Computed values

When the reaction vtms* → Si(CH3)3* + CH2CH* on Al/Cu-terminated θ-CuAl2(101) (vtms: vinyltrimethylsilane, SiC5H12) is calculated with RPBE//rev-vdW-DF2 (remark: not checked against measurements), the ΔE of reaction with adsorbates at infinite separation is 0.03 eV.
We ran LAK on r2SCAN geometries on an O atom (bonded to 1 In and 3 Ga; 2.94 Å from the defect) at an O vacancy (charge 0; the missing O was bonded to 1 In and 2 Ga; nearest metals Ga at 1.8 Å, In at 1.8 Å, Ga at 2.6 Å, Ga at 3.3 Å and Ga at 3.3 Å) in amorphous In-Ga-Zn-O (In:Ga:Zn = 1:4:1) (remark: such values missed their lab check; a learned potential made the glass) and found that its nuclear quadrupole coupling constant C_Q of ¹⁷O is 3.43 MHz.
When an O vacancy with added S near the interface of amorphous La2O3 on amorphous SiO2 (1.8 Å into the amorphous La2O3 from interface 1) is calculated with DFT-HSE06 (remark: one site in one model; the defect moves or rebonds away from this site; its depth differs with its charge), the net spin moment of the cell at charge +5 is 1 μ_B, the shortest bond length of the S atom, to O, charge state +5 is 1.506 angstrom, the intrinsic atomic orbital (IAO) partial charge of S in charge state +5 is 1.71 e and the largest Hirshfeld atomic magnetic moment, on La, in charge state +5 is 0.20 μ_B.
We ran r2SCAN+rVV10 on a surface Si atom (bonded to 3 Co and 3 Si, and to C of the adsorbate; 0.1 Å below the adsorbate-free surface's top heavy atom) beside intact adsorbed NiCp2 on adsorbate-free (111) surface of CoSi2 with Si/Co/Si as its top three atomic layers (θ = 0.91 nm⁻²) (remark: partly dissociated, with a bond stretched by over 18%) and found that its d_min(Si–Co) is 2.24 angstrom, its length of the longest silicon–cobalt bond is 2.28 angstrom, its length of the Si–Si bond is 2.57 angstrom and its silicon–carbon bond distance to the adsorbate is 2.00 angstrom.
We ran rev-vdW-DF2 on the band of the Si-O stretch of OH bonded to Hf and Si (one mode per cell) at the reacting site after the step Hf-O-H* + SiMe3(NMe2) → Hf-O-SiMe3* + HNMe2 (earlier: HfCl4 binds at O-H and loses Cl as HCl, then H2O replaces the grafted group's Cl with OH, releasing HCl (three times)) on alpha-cristobalite SiO2 (101) surface carrying 4.9 × 10¹⁴ single silanols/cm² (computational cell 1.6 nm² in area) (remark: such values missed their lab check in r2SCAN+rVV10; another conformer than in r2SCAN+rVV10; the product may have lower forms) and found that its harmonic frequency is 824 cm^-1.
When F-site C in fluorite CaF2 is calculated with DFT-HSE06 (remark: an unsure finite-size correction; the host's gap may be too narrow), the E(+3/+5) - E_VBM is 2.74 eV and the E_CBM - E(+3/+5) is 6.70 eV.
We ran RPBE//r2SCAN+rVV10 on the removal of one surface atom as NF3(g) on formerly bare c-TaN(100) after exchanging 7.8 N per nm² for F at 3 F per N (periodic surface cell, 0.77 nm² in area) (remark: not checked against measurements; a rebuilt layer, which a real surface needn't reach; an upper bound; r2SCAN+rVV10's magnetism here may be an artefact; the slab may be too thin; the starting surface has a lower form) and found that its energy of removal at the most favourable site found, using surface ligands where any are needed is 13.25 eV.
We ran B2GP-PLYP-D3(BJ)//ωB97X-D3(BJ) on the gas-phase dissociative ionization e⁻ + Ga(OH)(Me-amd)2 → Ga(OH)(Me-amd) + Me-amd⁺ (rearranged) + 2 e⁻ (Me-amd: N,N'-dimethylacetamidinato) (remark: not checked against measurements) and found that its thermochemical onset at 0 K is 11.99 eV.
When one Zr dopant at a first-layer Cu lattice site of the Cu(110) slab is calculated with rev-vdW-DF2 (remark: this method missed its lab check on pure metals), the Zr_Cu defect formation energy with chemical potentials from solid Zr and solid Cu is 0.35 eV and the energy of the impurity at this site relative to the same kind of site 3.7 Å deep (negative means more stable here) is -0.09 eV.
When Cl trapped at a vacancy of W in WSi2 in I4/mmm is calculated with RPBE on rescaled r2SCAN geometries (remark: not checked against measurements), the log10 of the vacancy concentration per host atom required to trap 50% of the Cl at 100 °C is -74.9, the log10 of the vacancy concentration per host atom required to trap 50% of the Cl at 400 °C is -41.7 and the log10 of the vacancy concentration per host atom required to trap 50% of the Cl at 800 °C is -26.4.
When the ligand transfer F* + SiBr4 → Br* + SiFBr3, which hands Br to a top Al atom (originally bonded to 5 F) on 5-coordinate surface site on α-AlF3(01-12) (periodic surface cell, 1.92 nm² in area) is calculated with r2SCAN+rVV10 (remark: this method missed its lab check on barriers; a more strongly bound state lies off this path; the ligand ends on another atom), the overall activation energy with desorption included, taken as the largest climb from any state to a later one is 0.58 eV.
We ran DFT-PBEsol on the band of the umbrella of CH3 bonded to Al (the lower in wavenumber of 2 such; one mode per cell) at the reacting site before the step AlMe2* → AlMe* + Me* (earlier: AlMe3 monomer dissociates at its bond to Me) on bare amorphous-InGaZnO4 surface (computational cell 1.2 nm² in area) (remark: such values missed their lab check in r2SCAN+rVV10; one small patch, and a learned potential made the glass) and found that its harmonic frequency is 1094 cm^-1.
We ran DD-PBE0 on HSE06 geometries on C on B's site next to a vacancy of B in BN in F-43m (charge 0, spin 1, about Cs symmetry, nucleus: N with 3 B at 1.51 to 1.52 Å, with the most spin) and found that its ¹⁴N isotropic hyperfine coupling constant is 24.7 MHz, its ¹⁴N dipolar HFCC A_dip (A∥ = A_iso + 2A_dip) is 14.4 MHz, its e²Qq/h (¹⁴N) is 1.62 MHz and its Voronoi spin population of the atom is 0.541 electrons.
We ran HISS on an O-vacancy center plus extra H in the near-interface region of the HfO2/Si(001) structure (a-HfO2, 1.1 Å from interface 1 = upper Si(001) surface in contact with HfO2) (remark: one site in one model; includes a wider rearrangement of the stack; its depth differs with its charge; the same calculation in HSE06 missed its lab check) and found that its +1/-1 CTL with respect to the VBM of Si is 1.35 eV.
When a single Zn adatom on Si(100)-(2×1):H (1 H per Si dimer atom) is calculated with transition-state theory on PBEsol with r2SCAN+rVV10's prefactor (remark: the same calculation in r2SCAN+rVV10 missed its lab check on barriers), the adatom hop rate per path along the easy diffusion direction at 25 °C is 8.5e+07 s⁻¹, the adatom hop rate per path along the easy diffusion direction at 100 °C is 8.8e+08 s⁻¹, the adatom hop rate per path along the easy diffusion direction at 250 °C is 1.3e+10 s⁻¹ and the adatom hop rate per path along the easy diffusion direction at 400 °C is 5.5e+10 s⁻¹.
We ran RPBE on diffusive transport of boron in the bulk of tungsten (remark: the same calculation in r2SCAN missed its lab check) and found that its substitutional boron energy relative to the most stable boron state there is 0.55 eV and its energy difference between interstitial B and the most stable state of B there is 0.00 eV.
We ran PBEsol (partly with r2SCAN force constants) + T-matrix and Boltzmann transport on interstitial C in zinc-blende InP in F-43m (neutral defect with 2 unpaired electrons, concentration 1 × 10²⁰ cm⁻³) (remark: the same calculation in r2SCAN missed its lab check; leaves out scattering by the defect's spin or reorientation) and found that its 200 K lattice thermal conductivity is 27.0 W/(m·K), its 400 K lattice thermal conductivity is 15.1 W/(m·K) and its 600 K lattice thermal conductivity is 10.4 W/(m·K).
We ran harmonic transition-state theory on r2SCAN+rVV10//rev-vdW-DF2 on the reaction Mo(C6H6)2* → Mo(cyclo[CCHCHCHCHCH])(C6H6)* + H* on Si-terminated tetragonal MoSi2(112) precovered with 4.8 H per nm² (1.65 nm² cell) (remark: the same calculation in rev-vdW-DF2 missed its lab check on clean surfaces' barriers; the surface itself rearranges; may be too fast, as any rise to the separated fragments isn't counted) and found that its log10 of the forward rate coefficient in s⁻¹ at 200 °C is -0.5, its log10 of the forward rate coefficient in s⁻¹ at 300 °C is 1.7 and its log10 of the forward rate coefficient in s⁻¹ at 400 °C is 3.3.
When a C atom (in C9H15Pt; bonded to 3 C and Pt) of the adsorbed product of the step Pt(MeCp)Me3 → C9H15Pt* + H* (Pt(MeCp)Me3 dissociates at a C-H bond of the ring's methyl) on clean Pt(111) (θ = 0.94 nm⁻²) is calculated with RPBE ΔSCF on r2SCAN+rVV10 geometries (remark: not checked against measurements; the program warned about the relaxation's electronic state; the product may have lower forms), the core-level C 1s binding-energy shift (relative to C bonded to 3 C and Pt in gaseous Pt(MeCp)Me3, after adding the adsorbate-free surface's work function) is -0.32 eV.
When the reaction Zr(CH3)CpCl2* + H* → ZrCpCl2* + CH4* on Al-terminated D023-ZrAl3(110) is calculated with optB88-vdW//rev-vdW-DF2 (remark: this method puts whole depositions too far uphill), the ΔE of reaction with adsorbates at infinite separation is -0.59 eV.
When the etch step ClF3(g) → ClF2 (near the surface, with no covalent bond to it) + F (held as an anion, near the surface but with no covalent bond to it), with none of the surface's bonds parted (the first reaction of ClF3 near the Si-N back bond (to *NH) of (*N)2(*NH)SiF) on β-Si3N4(0001) with 6.0 × 10^14 cm⁻² NH2 and 6.0 × 10^14 cm⁻² NH (periodic surface cell, 1.50 nm² in area) is calculated with r2SCAN+rVV10 (remark: not checked against measurements; the gas has taken charge in one state, which semilocal DFT tends to put too low), the energy change from the separated reactants to the product is -0.69 eV.
When Ge on Nb's site at the 1/2⟨111⟩ edge dislocation in Nb in Im-3m (dislocation with b = 1/2⟨111⟩ lying along ⟨112⟩ in the (110) slip plane, defect–image distance 8.0 Å along the line) is calculated with DFT-PBEsol, the distance between Ge and its closest neighboring atom at the core is 2.58 angstrom, the Löwdin charge on Ge at the dislocation core is -0.46 e, the core-centre distance of the minimum-energy site is 0.8 angstrom and the excess Voronoi volume of the lowest-energy site, evaluated in the undecorated dislocation core is -3.1 %.
We ran RPBE on r2SCAN geometries on Zr migration by the vacancy mechanism in Nb4N3 in I4/mmm (on Nb's site, paired with a vacancy of Nb) (remark: not checked against measurements) and found that its vacancy–solute binding energy, positive for attraction is 0.05 eV.
We ran HSE06 on r2SCAN geometries on a Ga atom (bonded to 5 O at 1.82 to 2.00 Å) in amorphous In-Ga mixed oxide with a molar In-to-Ga ratio of 1:2 (defect-free, melt-quenched sample 5) (remark: such values missed their lab check; a learned potential made the glass) and found that its NQCC C_Q for Ga-71 is -8.2 MHz.